Simulation summary

α-cristobalite SiO2(101) surface with 4.9 single silanol groups per nm², band of the Si-O stretch of OH bonded to Si (mixed with the bend of OH bonded to Si; motion of the slab's own bonds; the lower in wavenumber of 2 such; one mode per cell) at the reacting site after the step Zr-O-H* + HfCl4 → Zr-O-HfCl3* + HCl (earlier: ZrCl4 binds at O-H and loses Cl as HCl, then H2O replaces the grafted group's Cl with OH, releasing HCl (three times)), in-plane cell area of 1.6 nm² by PBEsol (remark: not checked against measurements; the product may have lower forms) => IR intensity per cell with the field normal to the surface 53 km/mol
Si(001)-2×1 with adsorbed H on all spectator sites, band of the Si-Cl stretch of Cl bonded to Si (one mode per cell) at the reacting site before the step Cl* + H* → HCl(g) (with both atoms from the first of two neighbouring top atoms that aren't dimerised (SiH-Cl and GeH-H); each site atom also has an outer H), in-plane cell area of 2.4 nm² by PBEsol (remark: not checked against measurements; rough, from few k-points) => infrared intensity per cell, sum of the two in-plane polarizations 8.6 km/mol
β-Si3N4(0001) with 6.0 NH2 and 6.0 NH per nm², band of the wag of NH2 bonded to Hf and Si (the lower in wavenumber of 2 such; one mode per cell) at the reacting site before the step N-HfCl2(NH2)* + NH3 → N-HfCl(NH2)2* + HCl (earlier: HfCl4 binds at N-H and loses Cl as HCl, then NH3 replaces the grafted group's Cl with NH2, releasing HCl), 1.5 nm² cell by PBEsol (remark: not checked against measurements) => IR intensity per cell with the field normal to the surface 90 km/mol
hydroxylated alpha-Al2O3 (0001) carrying 15.3 × 10¹⁴ bridging OH/cm², band of the symmetric Mo-Cl stretch of Cl bonded to Mo (mixed with the motion of the slab's own bonds; one mode per cell) at the reacting site before the step O-MoCl4* + H2O → O-MoCl3(OH)* + HCl (earlier: MoCl5 binds at O-H and loses Cl as HCl), in-plane cell area of 1.4 nm² by r2SCAN+rVV10 (remark: not checked against measurements; less sure, as it couples to atoms that were held) => IR intensity per cell with the field normal to the surface 21 km/mol
amorphous InGaZnO4 surface with 6.9 OH groups per nm², band of the Si-H stretch of SiH3 bonded to O (the 3rd highest in wavenumber of 3 such; one mode per cell) at the reacting site before the step O-H* + O-SiH3* → (O)2SiH2* + H2 (earlier: SiH3(NiPr2) binds at O-H and loses NiPr2 as HNiPr2), in-plane cell area of 1.2 nm² by r2SCAN+rVV10 (remark: not checked against measurements; one small patch, and a learned potential made the glass) => IR intensity per cell with the field normal to the surface 1.9 km/mol
Ge(111), with one H on each top Ge atom, band of the bend of GeH bonded to three Ge (8 modes per cell) at the reacting site after the step Ge-H* + Hf(NMe2)4 → Ge-Hf(NMe2)3* + HNMe2, 1.2 nm² cell by rev-vdW-DF2 (remark: not checked against measurements; the product may have lower forms) => IR intensity per cell with the field normal to the surface 0.1 km/mol
bare Mo(110) surface, band of the O-H stretch of OH bonded to three Mo (one mode per cell) at the reacting site after the step H2O → OH* + H* (H2O dissociates at a bond to H), in-plane cell area of 1.1 nm² by PBEsol (remark: not checked against measurements; the product may have lower forms) => IR intensity per cell with the field normal to the surface 42 km/mol
hydroxylated monoclinic HfO2(-111) slab carrying 2.3 bridging and 2.3 terminal OH groups per square nanometer, band of the Si-O stretch of O bonded to Hf and Si (one mode per cell) at the reacting site after the step O-H* + SiMe3Cl → O-SiMe3* + HCl, in-plane cell area of 1.3 nm² by rev-vdW-DF2 (remark: not checked against measurements; the product may have lower forms) => IR intensity per cell with the field normal to the surface 230 km/mol